Calculated properties

Within r2SCAN+rVV10, GaAs (110) surface, bare before adsorption, with 3.0 × 10¹⁴ H atoms/cm² adsorbed (1.35 nm² surface cell) (remark: from a provisional projection) is found to have an ICOHP(H-Ga), mean for added H bonded to 1 Ga of -5.88 eV and a mean hydrogen–gallium bond order (ICOBI) for added hydrogen bound to 1 Ga of 0.91.